When BiAlSb2S6 [R3m] is calculated with LDA, the V/N is 22.0 Å^3/atom.